Computed values

| formula | symmetry | system | method | remark | result |
|---|---|---|---|---|---|
| Ta11W(010) surface | Cmmm | 20.8 Å thick layer | HISS | - | electronic DOS in a window of about ±0.2 eV centered on the Fermi energy 0.915 states/eV per atom |
| WMo | - | (100)-oriented film, ~8 Å thick, outermost Mo replaced by Ru | r²SCAN | - | electronic DOS in a window of about ±0.2 eV centered on the Fermi energy 0.938 states/eV per atom |
| MgRuNiGa(110) surface | F-43m | 10.5 Å thick layer | HSE | doubtful | electronic DOS in a window of about ±0.2 eV centered on the Fermi energy 0.406 states/eV per atom |
| TiRh2Si(100) surface | I4/mmm | 3.9 Å thick layer | HSE12s+SOC | - | electronic DOS in a window of about ±0.2 eV centered on the Fermi energy 0.601 states/eV per atom |
| SnSi3C2Ge2 | Fmm2 | - | GGA-PBEsol | - | electronic DOS in a window of about ±0.2 eV centered on the Fermi energy 0.259 states/eV per atom |
| BaLaAl2Ge2(11-20) surface | P-3m1 | 4.3 Å thick layer | r²SCAN | - | electronic DOS in a window of about ±0.2 eV centered on the Fermi energy 0.725 states/eV per atom |
| Ti3Ir2Zn3(10-10) surface | P-62m | 12.0 Å thick layer | r²SCAN | - | electronic DOS in a window of about ±0.2 eV centered on the Fermi energy 0.726 states/eV per atom |
| YRhGa | Pnma | (010) surface, 6.4 Å film | SG4 | - | electronic DOS in a window of about ±0.2 eV centered on the Fermi energy 0.562 states/eV per atom |
| TaFeTe2 | P3m1 | - | r²SCAN+D3(BJ) | - | electronic DOS in a window of about ±0.2 eV centered on the Fermi energy 0.207 states/eV per atom; average Fermi velocity 2.100 10⁵ m/s; electron spin polarization in an energy window around EF -80.34 %; highest spin magnetic moment among all atomic sites 1.414 μB |
| Sc5SiS4(110) surface | I4/m | 5.8 Å thick layer | r²SCAN | - | electronic DOS in a window of about ±0.2 eV centered on the Fermi energy 0.442 states/eV per atom |
| Ag3Cu4(100) surface | I4/mmm | 4.2 Å thick layer | DFT-LDA | - | electronic DOS in a window of about ±0.2 eV centered on the Fermi energy 0.277 states/eV per atom |
| B1 neptunium monotelluride(110) surface | - | 6.5 Å thick layer | GGA-PBEsol | - | electronic DOS in a window of about ±0.2 eV centered on the Fermi energy 4.399 states/eV per atom; highest spin magnetic moment among all atomic sites 4.044 μB |
| Nb4GeSe8 | C2/m | sheet, 1 layer | HSE | - | electronic DOS in a window of about ±0.2 eV centered on the Fermi energy 0.375 states/eV per atom |
| SrGaSb(100) surface | Pnma | 12.1 Å thick layer | GGA-PBEsol | - | electronic DOS in a window of about ±0.2 eV centered on the Fermi energy 0.341 states/eV per atom |
| TaNb2O6(001) surface | P42/mnm | 4.4 Å thick layer | GGA-PBEsol | - | electronic DOS in a window of about ±0.2 eV centered on the Fermi energy 0.622 states/eV per atom |
| HfCu2Si2(100) surface | I4/mmm | 7.4 Å thick layer | r²SCAN+SOC | - | electronic DOS in a window of about ±0.2 eV centered on the Fermi energy 0.482 states/eV per atom |
| Ga4AlN2P3 | R3m | - | optB88-vdW | - | electronic DOS in a window of about ±0.2 eV centered on the Fermi energy 0.058 states/eV per atom |
| In2GeSTe2(110) surface | I4mm | 5.9 Å thick layer | r²SCAN | doubtful | electronic DOS in a window of about ±0.2 eV centered on the Fermi energy 0.354 states/eV per atom |
| Hf2MoIn | P4/mmm | (110) surface, 9.7 Å film | r²SCAN | - | electronic DOS in a window of about ±0.2 eV centered on the Fermi energy 0.976 states/eV per atom |
| La4AgIn | P4/mmm | (110) surface, 8.3 Å film | GGA-PBEsol | - | electronic DOS in a window of about ±0.2 eV centered on the Fermi energy 1.465 states/eV per atom |
| ScPtGaAl | Cmc21 | (010) surface, 9.7 Å film | HISS | - | electronic DOS in a window of about ±0.2 eV centered on the Fermi energy 0.400 states/eV per atom |
| AgCu6(11-20) surface | R-3 | 6.8 Å thick layer | r²SCAN | - | electronic DOS in a window of about ±0.2 eV centered on the Fermi energy 0.330 states/eV per atom |
| Ta8Zn | - | (110)-oriented film, ~14 Å thick, outermost Ta replaced by Nb | HISS | - | electronic DOS in a window of about ±0.2 eV centered on the Fermi energy 0.714 states/eV per atom |
| Ru2CuAl3(100) surface | P4/nmm | 8.5 Å thick layer | v2-sregTM | - | electronic DOS in a window of about ±0.2 eV centered on the Fermi energy 0.489 states/eV per atom |